formula & functional & remark & segregation energy from its most stable site in bulk Ru (negative if bound) [eV] \\
\hline
Y diffusion along the symmetric tilt grain boundary of hcp Ru with boundary plane (10-12) and tilt axis [1-210] & DFT-PBEsol & the same calculation in r2SCAN missed its lab check & -1.52 \\